Relaxed structures from a DFT study of interstitial O near the interface of amorphous Al2O3 on β-Ga2O3(-201)

They can include metastable forms and reference structures, such as a clean host or a free molecule. Learned potentials proposed many of the starting structures, and made any amorphous part.

A periodic cell (Al96Ga120O325, charge -2), relaxed in HSE06:
541
Lattice="10.9108 10.5813 0 -10.2616 10.5813 0 0 0 25.3893" pbc="T T T"
Al 0.443 9.936 0.024
Al 0.787 20.514 0.035
Ga -4.631 8.683 0.117
Ga 5.962 8.693 0.115
Ga 3.661 6.669 0.21
Ga 3.985 17.238 0.217
Ga -0.399 12.835 0.348
Ga -0.716 2.258 0.357
Ga 1.678 4.244 0.439
Ga -2.445 10.727 0.413
Ga 8.169 10.728 0.446
Ga 2 14.816 0.441
O 3.369 4.863 0.806
O -5.15 6.939 0.768
O 5.436 6.952 0.767
O 3.69 15.431 0.817
O -2.991 9.077 1.023
O 7.601 9.076 1.02
O 0.982 2.675 1.078
O 0.385 5.519 1.068
O -5.828 9.957 1.103
O 4.747 9.951 1.107
O 1.3 13.247 1.075
O 0.708 16.09 1.07
O -2.208 6.129 1.172
O -0.681 11.047 1.169
O 9.921 11.053 1.186
O -6.382 12.492 1.239
O 4.2 12.486 1.241
O -4.061 14.6 1.156
O 6.526 14.589 1.16
O -1.882 16.712 1.169
O 2.597 7.699 1.282
O -0.11 8.495 1.313
O -8.74 10.428 1.318
O 1.834 10.429 1.316
O -3.616 12.02 1.261
O 6.969 12.01 1.266
O 2.93 18.274 1.292
O 0.226 19.075 1.32
O -1.772 3.387 1.424
O -1.45 13.967 1.417
Ga -4.137 5.888 2.009
Ga -3.813 16.477 2.005
Ga 4.661 14.342 2.082
Ga -5.925 14.351 2.075
Ga 1.03 7.195 2.247
Ga -1.904 8.032 2.183
Ga -7.376 9.279 2.168
Ga 3.204 9.279 2.164
Ga -8.189 12.188 2.231
Ga 2.393 12.185 2.23
Ga -1.573 18.611 2.186
Ga 1.361 17.777 2.259
Ga -5.198 11.38 2.42
Ga 5.389 11.377 2.419
Ga -1.214 4.946 2.488
Ga -2.994 13.486 2.481
Ga 7.594 13.48 2.486
Ga -0.884 15.531 2.482
Ga 0.25 10.115 2.624
Ga 0.583 20.695 2.636
O 2.759 3.226 3.139
O 4.932 5.322 3.101
O -3.474 7.366 3.137
O 7.109 7.37 3.131
O 3.081 13.796 3.147
O 5.26 15.894 3.104
O -0.696 6.72 3.26
O -6.945 10.973 3.297
O 3.636 10.972 3.299
O -4.756 13.111 3.333
O 5.832 13.106 3.341
O -0.368 17.3 3.261
O -2.92 4.632 3.371
O 2.075 6.037 3.41
O -6.29 8.181 3.402
O 4.284 8.189 3.401
O 1.478 8.841 3.408
O -1.338 9.458 3.444
O 9.247 9.46 3.435
O -2.594 15.219 3.362
O 2.406 16.606 3.415
O 1.812 19.419 3.41
O 0.622 1.089 3.472
O -4.128 10.256 3.501
O 6.461 10.258 3.5
O 0.94 11.665 3.477
O -0.062 3.926 3.566
O -1.935 12.347 3.597
O 8.655 12.343 3.597
O 0.265 14.509 3.565
Ga 3.783 6.501 3.95
Ga -4.598 8.537 4.011
Ga 5.981 8.541 4.002
Ga 4.115 17.074 3.951
Ga 1.659 4.367 4.056
Ga 1.987 14.94 4.068
Ga -0.577 2.265 4.163
Ga -2.471 10.688 4.16
Ga 8.12 10.686 4.17
Ga -0.255 12.851 4.155
Ga -0.817 6.887 5.136
Ga -0.489 17.47 5.143
Ga -3.003 4.747 5.228
Ga -7.058 11.103 5.163
Ga 3.533 11.106 5.16
Ga -4.867 13.23 5.198
Ga 5.741 13.221 5.21
Ga -2.685 15.351 5.214
Ga 1.391 8.964 5.253
Ga 1.72 19.54 5.259
O -1.297 5.208 5.714
O 0.866 7.285 5.727
O -7.484 9.414 5.712
O 3.08 9.435 5.737
O -5.347 11.536 5.7
O 5.238 11.533 5.703
O -3.167 13.661 5.74
O -0.975 15.786 5.712
O 1.211 17.844 5.704
O 3.682 6.612 5.848
O 7.434 13.643 5.767
O 4.032 17.163 5.846
O 1.523 4.515 5.908
O -4.695 8.695 5.888
O 5.859 8.703 5.873
O -8.188 12.305 5.947
O -6.015 14.433 5.93
O 1.85 15.057 5.927
O -3.838 16.546 5.939
O -1.637 18.65 5.933
O -0.699 2.396 6.003
O -4.143 5.947 5.962
O -1.956 8.055 5.961
O 0.224 10.172 5.995
O -2.558 10.839 5.997
O 8.026 10.844 6.002
O 2.409 12.296 5.976
O -0.371 12.973 5.999
O 4.584 14.409 5.953
O 0.543 20.76 5.958
Ga 4.867 5.394 6.942
Ga 1.919 6.242 6.947
Ga 7.068 7.502 6.939
Ga -6.449 8.343 6.92
Ga 4.117 8.359 6.934
Ga 2.255 16.798 6.938
Ga 0.505 1.141 7.008
Ga 2.695 3.264 6.95
Ga -0.279 4.155 6.977
Ga -3.509 7.48 6.973
Ga -1.337 9.592 7.001
Ga 9.254 9.614 7.009
Ga -4.307 10.488 6.976
Ga 6.269 10.491 6.968
Ga 0.849 11.723 7.001
Ga -2.14 12.618 7.024
Ga 3.037 13.83 6.988
Ga 0.047 14.724 6.99
Ga 5.211 15.95 6.958
Ga 8.47 12.595 7.085
O 0.963 2.964 7.942
O 2.539 7.796 7.936
O 7.431 9.22 7.944
O -5.846 9.894 7.947
O 2.899 18.338 7.901
O -1.827 3.593 8.014
O 3.131 5.051 7.974
O 0.368 5.676 7.992
O -5.276 7.121 7.974
O 5.284 7.134 7.966
O -3.106 9.234 7.994
O 4.726 9.9 7.968
O 9.682 11.349 8.038
O -0.929 11.369 8.009
O -3.707 12.042 7.99
O 6.879 12.024 8.01
O 1.266 13.486 7.999
O -1.521 14.17 7.997
O 3.461 15.593 7.983
O 0.693 16.242 7.971
O -8.646 10.604 8.11
O 0.077 19.061 8.115
O -2.471 6.414 8.222
O -0.29 8.524 8.219
O 1.896 10.648 8.219
O -6.51 12.782 8.172
O 4.085 12.766 8.217
O -4.346 14.908 8.195
O 6.255 14.887 8.225
O -2.158 17.007 8.182
Ga -6.994 11.098 8.727
Ga 1.756 19.522 8.697
Ga -2.98 4.758 8.842
Ga -0.785 6.853 8.804
Ga 1.404 8.968 8.777
Ga 3.589 11.09 8.783
Ga -4.845 13.243 8.79
Ga 5.759 13.221 8.832
Ga -2.671 15.36 8.802
Ga -0.466 17.434 8.76
Ga 0.847 3.133 9.805
Ga 5.193 7.266 9.842
Ga 7.312 9.367 9.81
Ga 3.023 5.19 9.851
Ga -5.379 7.247 9.853
Ga -3.214 9.363 9.868
Ga -1.038 11.498 9.874
Ga 1.155 13.629 9.869
Ga 3.352 15.72 9.865
O 0.513 1.406 10.144
Ga 9.678 11.387 10.052
O 9.04 9.658 10.174
O 2.551 3.512 10.376
O 4.713 5.6 10.416
O -3.679 7.671 10.408
O 6.876 7.685 10.402
O -1.515 9.806 10.4
O 0.668 11.936 10.395
O 2.868 14.031 10.396
O 5.05 16.151 10.418
O 1.658 19.64 10.523
O -6.534 8.441 10.608
O 4.049 8.461 10.631
O 1.289 9.097 10.63
O -4.369 10.578 10.607
O 3.491 11.218 10.639
O -7.072 11.251 10.574
O -2.195 12.702 10.626
O -4.934 13.376 10.646
O -0.007 14.823 10.626
O 2.195 16.903 10.639
O -0.583 17.552 10.61
O -0.321 4.239 10.676
O -3.062 4.861 10.702
O 1.864 6.362 10.664
O -0.881 6.986 10.664
O 6.24 10.586 10.657
O 8.473 12.642 10.697
O 5.686 13.335 10.689
O -2.762 15.484 10.659
Ga -8.844 10.922 11.483
Ga -0.161 19.319 11.532
Ga -5.933 10.003 11.628
Ga 1.71 10.869 11.631
Ga -3.76 12.121 11.642
Ga 2.789 18.478 11.629
Ga -1.835 3.595 11.736
Ga 0.302 5.771 11.71
Ga -2.669 6.613 11.719
Ga 2.494 7.891 11.665
Ga -0.479 8.737 11.661
Ga 4.694 10.002 11.664
Ga 6.918 12.086 11.726
Ga -6.698 13.034 11.665
Ga 3.912 12.993 11.689
Ga -1.562 14.26 11.65
Ga -4.524 15.135 11.709
Ga 6.07 15.1 11.727
Ga 0.614 16.379 11.682
Ga -2.338 17.242 11.709
O 10.481 10.592 11.87
O -7.706 9.69 12.587
O 0.139 10.296 12.612
O -8.26 12.425 12.594
O 2.337 12.401 12.631
O -1.681 18.794 12.642
O -4.253 6.084 12.699
O -2.041 8.179 12.651
O 2.891 9.618 12.671
O -5.504 11.788 12.697
O -3.29 13.899 12.719
O -6.099 14.582 12.66
O 4.47 14.564 12.658
O -1.115 16.021 12.75
O -3.914 16.682 12.679
O 1.012 18.146 12.667
O -1.438 5.409 12.78
O 0.699 7.549 12.778
O -4.875 8.92 12.803
O -2.713 11.027 12.81
O 5.096 11.753 12.753
O -0.519 13.159 12.806
O 7.296 13.867 12.765
O 1.642 15.264 12.838
O -0.78 2.525 12.943
O 1.364 4.705 12.872
O 5.746 8.935 12.858
O 7.973 11.02 12.935
O 3.797 17.45 12.916
O 3.506 6.88 12.954
Ga -1.026 11.491 13.337
Ga -3.204 9.36 13.403
Ga 9.781 11.305 13.429
Ga 1.165 13.593 13.379
Ga 3.296 15.767 13.441
Ga 0.896 3.025 13.47
Ga 3.018 5.192 13.492
Ga -5.43 7.302 13.452
Ga 5.206 7.303 13.478
Ga 7.433 9.362 13.484
O 0.882 20.412 14.054
Al 2.778 9.73 14.441
Al -7.987 9.915 14.37
Al -5.591 11.799 14.519
Al -3.301 13.972 14.517
Al 0.817 18.546 14.518
Al -1.451 5.498 14.6
Al 0.539 7.661 14.588
Al 5.008 11.775 14.57
Al 7.237 13.945 14.57
Al -1.059 16.153 14.591
O 4.426 10.138 14.936
O -6.163 10.165 14.884
O 6.632 12.336 15.027
O -3.932 12.354 14.954
O -1.644 14.488 15.035
O -2.03 3.891 15.074
O 0.18 5.999 15.089
O 1.608 10.827 15.147
O 0.562 16.721 15.059
O 2.135 8.239 15.152
O -3.322 9.506 15.238
O -1.179 11.571 15.167
O 1.062 13.48 15.2
O -4.507 15.135 15.182
O 5.998 15.105 15.213
O 3.212 15.653 15.246
O 2.52 18.916 15.162
O 0.867 3.227 15.305
O 2.984 5.135 15.316
O -2.576 6.689 15.305
O -5.245 7.385 15.292
O 5.36 7.389 15.324
O 7.25 9.531 15.314
O -8.663 11.217 15.346
O 9.525 11.603 15.294
O -2.239 17.249 15.295
O -0.623 8.772 15.387
O 3.85 12.893 15.379
O -6.611 12.99 15.366
O -0.349 19.31 15.705
Al 0.588 20.947 15.829
Al -4.157 6.079 15.899
Al -3.773 16.681 15.906
Al 2.171 12.298 16.001
Al -6.068 14.541 16.033
Al -5.07 9.1 16.109
Al -2.956 11.282 16.089
Al 4.373 14.503 16.101
Al 5.55 9.076 16.181
Al -0.109 10.37 16.161
Al 7.64 11.292 16.187
Al -0.606 13.357 16.18
Al 2.003 2.091 16.278
Al -0.952 2.753 16.27
Al 1.286 5.062 16.356
Al -2.16 8.307 16.409
Al 1.688 15.879 16.398
Al 8.449 8.461 16.65
Al 2.683 18.974 16.925
Al 2.299 8.277 16.953
O 5.847 10.74 17.042
O -4.608 10.754 17.03
O -2.299 12.896 17.019
O 8.257 12.92 17.047
O 0.405 11.969 17.116
O 0.239 14.814 17.146
O 0.221 1.646 17.224
O -0.235 4.284 17.214
O -1.881 10.242 17.229
O 1.49 6.733 17.343
O -3.854 8.114 17.318
O 3.892 9.03 17.265
O -6.604 9.091 17.275
O 2.522 3.938 17.352
O -3.673 5.277 17.385
O 6.71 8.097 17.399
O 1.006 9.448 17.441
O 8.462 10.251 17.42
O 2.974 14.843 17.421
O -3.343 15.848 17.399
O 1.835 17.454 17.375
O 1.459 20.2 17.364
O 2.881 11.623 17.554
O -1.304 7.217 17.697
O -7.555 11.742 17.711
O 5.397 14.135 17.681
O -5.199 14.184 17.652
O -0.997 17.793 17.83
Al -6.136 10.747 17.924
Al 4.345 10.702 17.922
Al -3.291 14.02 18.059
Al 7.264 14.008 18.09
Al -2.39 5.953 18.349
Al 1.358 11.002 18.269
Al -9.155 11.117 18.253
Al -2.095 16.537 18.395
Al 3.702 4.057 18.673
Al 0.296 7.405 18.675
Al 4.108 14.729 18.724
Al 0.644 17.993 18.723
Al -2.507 11.122 18.8
Al -0.441 4.111 18.935
Al 7.997 11.084 18.938
Al -0.036 14.71 18.876
O -2.194 4.272 19.029
O -1.791 14.849 18.968
Al -3.983 8.275 19.084
O -3.662 12.529 19.133
Al 6.568 8.251 19.164
O 6.883 12.502 19.175
O 4.049 5.517 19.635
O 0.053 5.755 19.574
O 2.049 7.899 19.623
O 0.461 16.319 19.574
O -3.127 6.819 19.708
O -5.676 8.33 19.73
O 4.857 8.317 19.721
O -3.074 9.639 19.695
O -5.846 11.016 19.689
O 4.629 11.011 19.678
O 4.46 16.152 19.699
O 2.41 18.522 19.664
O 7.452 9.595 19.841
O 0.754 13.462 19.846
O -2.865 17.35 19.764
O 0.389 2.909 19.916
O -0.322 8.585 19.913
O -9.179 10.804 19.932
O 1.441 10.755 19.941
O -1.171 11.273 19.894
O 0.028 19.185 19.935
O 9.352 11.26 19.994
O -6.818 13.51 20.009
O 3.772 13.531 19.99
Al 3.542 7.147 20.096
Al 3.904 17.771 20.139
Al 5.478 12.648 20.283
Al -5.058 12.652 20.277
Al 1.893 3.062 20.832
Al 1.185 9.104 20.831
Al -1.564 9.604 20.849
Al -6.174 9.709 20.795
Al 4.357 9.691 20.794
Al 2.225 13.647 20.809
Al 1.54 19.748 20.817
Al -0.127 1.284 20.907
Al 9.031 9.582 20.905
Al 0.224 11.857 20.886
O -4.481 14.302 20.973
O 6.084 14.294 20.994
Al 4.969 5.281 21.321
Al 0.283 5.813 21.313
Al 0.619 16.38 21.322
Al -2.63 6.492 21.377
Al 5.318 15.88 21.359
Al -2.324 17.052 21.424
O 1.626 4.657 21.679
O 1.959 15.219 21.685
O 4.045 6.839 21.777
O -6.522 6.87 21.825
O 2.86 9.416 21.765
O -7.688 9.456 21.758
O -1.061 15.799 21.845
O -1.387 5.233 21.855
O -1.97 8.025 21.916
O -0.018 10.239 21.91
O 1.865 12.401 21.946
O -1.629 18.576 21.936
O 0.321 20.818 21.943
O 1.538 1.823 21.97
O 0.863 7.312 22.008
O 5.708 12.043 21.976
O -4.86 12.065 21.979
O 1.201 17.861 22.027
O -4.204 6.24 22.071
O 6.352 6.217 22.099
O -5.069 9.323 22.103
O 5.474 9.308 22.098
O -0.794 12.783 22.241
O -1.132 2.2 22.272
O -2.465 10.531 22.329
O 8.119 10.484 22.4
O 4.25 4.396 22.762
Al -5.122 7.645 22.826
Al 5.438 7.628 22.822
Al 6.444 10.626 22.752
Al -4.121 10.654 22.753
Al -4.679 13.721 22.765
Al 5.902 13.707 22.769
O 4.589 14.994 22.794
Al -1.73 3.732 22.914
Al -1.398 14.305 22.906
Al 2.613 4.757 23.167
Al -1.017 11.216 23.207
Al 9.573 11.215 23.238
Al 2.943 15.336 23.176
O -3.425 3.683 23.506
Al -7.498 9.409 23.547
Al 3.072 9.399 23.548
O -3.094 14.273 23.498
Al 1.717 1.717 23.685
Al 0.947 7.364 23.734
Al -1.983 8.296 23.658
Al 2.033 12.295 23.667
Al 1.277 17.944 23.744
Al -1.661 18.894 23.672
O -3.688 7.966 23.988
O 6.888 7.973 23.978
O -7.224 11.11 24.106
O 3.345 11.102 24.098
O 2.034 3.407 24.154
O 2.159 6.125 24.216
O -0.751 7.042 24.246
O 4.222 8.131 24.177
O -6.336 8.162 24.192
O 2.357 13.979 24.151
O 2.497 16.704 24.233
O 1.5 8.943 24.264
O -0.425 17.628 24.258
O 1.843 19.524 24.266
O 0.225 1.025 24.375
O -0.866 4.148 24.419
O -1.19 9.723 24.4
O 9.418 9.72 24.43
O 0.541 11.602 24.355
O -5.012 12.996 24.411
O 5.569 12.982 24.413
O -0.537 14.727 24.412
O -4.401 10.501 24.507
O 6.143 10.483 24.501
O 8.571 12.243 24.7
O -2.016 12.252 24.681
Al -5.788 11.547 25.149
Al 4.781 11.538 25.146
Al -3.462 13.448 25.149
Al 7.118 13.435 25.153
Al -1.021 5.657 25.304
Al -0.695 16.237 25.301
